First-principles data

When Y4Ga2O (space group I4/mmm) is calculated with DFT-r2SCAN, the E_f is -1.34 eV/atom.

When hexagonal perovskite Ba5Nb4O15 is calculated with SCAN (remark: doubtful: it includes the strain energy of another functional's geometry), the E_f is -3.30 eV/atom.

When KHSe3 (space group P-1) is calculated with DFT-PBEsol, the E_f is -0.38 eV/atom.

When LaCoBC (space group P4/nmm) is calculated with vdW-DF-cx (remark: doubtful: it includes the strain energy of another functional's geometry), the E_f is -0.26 eV/atom.

When V5MnFe4 intermetallic (space group P4/mmm) is calculated with SevenNet-0 (machine-learned potential), the E_f is -0.23 eV/atom.

When CoNi2Al4 intermetallic (space group R-3m) is calculated with DFT-HSE06 (remark: doubtful: it includes the strain energy of another functional's geometry), the E_f is -0.61 eV/atom.

We ran PBEsol+D3(BJ) on In3GaTeS3 (space group Pm) (remark: doubtful: it includes the strain energy of another functional's geometry) and found that its E_f is -0.49 eV/atom.

When TlFeBr3 (thallium iron bromide) (space group Pnma) is calculated with optPBE-vdW (remark: doubtful: it includes the strain energy of another functional's geometry), the E_f is -0.87 eV/atom.